DFT results

formula, case, method, remark, shortest F–Ni distance [Å]
the transition state for diffusion of F into the Ni/Si-terminated NiSi(010) surface, "axes b < a < c, the most weakly bound atom of an adsorbed layer of 10.4 F atoms/nm² (6 per cell), with the others left on the surface, between its most stable site up to 2.15 Å deep and that 2.15 to 4.3 Å deep", rev-vdW-DF2, "a whole plane shifted sideways, so it may depend on the slab's size; the saddle leads to a state with a displaced host atom", 2.13